DFT results

tetragonal Pb2SSe(100) (space group P4/nmm) (6.4 Å thick film) was studied in r2SCAN meta-GGA, where its average nearest-neighbor distance ⟨dNN⟩ equals 2.699 Å, its slab thickness between the outermost nuclei equals 4.229 Å and its shortest interatomic contact equals 2.507 Å.
tetragonal NbAs(110) (space group I41md) (4.8 Å thick film) was studied in DFT-LDA, where its average nearest-neighbor distance ⟨dNN⟩ equals 2.570 Å, its slab thickness between the outermost nuclei equals 3.949 Å and its shortest interatomic contact equals 2.551 Å.
trigonal IrPtAl3(11-20) (space group P3m1) (4.2 Å thick film) was studied in GGA-PBE, where its average nearest-neighbor distance ⟨dNN⟩ equals 2.496 Å, its slab thickness between the outermost nuclei equals 2.084 Å and its shortest interatomic contact equals 2.474 Å.
The (110) surface of L10 FeNi (space group P4/mmm) (3.5 Å film) was studied in GGA-PBEsol, where its average nearest-neighbor distance ⟨dNN⟩ equals 2.401 Å, its slab thickness between the outermost nuclei equals 1.718 Å and its shortest interatomic contact equals 2.379 Å.
A (11-20)-oriented film of MnSb (thickness ~8 Å, Ti replacing the outermost Mn atoms) was studied in GGA-PBEsol, where its average nearest-neighbor distance ⟨dNN⟩ equals 2.681 Å, its separation of the outermost nuclei along the surface normal equals 6.228 Å and its first-neighbor distance from a substitutional site to the film's host atoms equals 2.715 Å.
trigonal GaAlN2(11-20) (space group P3m1) (4.7 Å thick film) was studied in GGA-PBEsol, where its average nearest-neighbor distance ⟨dNN⟩ equals 1.846 Å, its slab thickness between the outermost nuclei equals 3.274 Å and its shortest interatomic contact equals 1.788 Å.
rhombohedral PtAu(11-20) (space group R-3m) (8.4 Å thick film) was studied in GGA-PBEsol, where its average nearest-neighbor distance ⟨dNN⟩ equals 2.703 Å, its slab thickness between the outermost nuclei equals 7.047 Å and its shortest interatomic contact equals 2.630 Å.
Within GGA-PBEsol, rhombohedral CoPt2NiSi2(11-20) (space group R3m) (3.8 Å thick film) is found to have an average nearest-neighbor distance ⟨dNN⟩ of 2.258 Å, a slab thickness between the outermost nuclei of 2.496 Å and a shortest interatomic contact of 2.191 Å.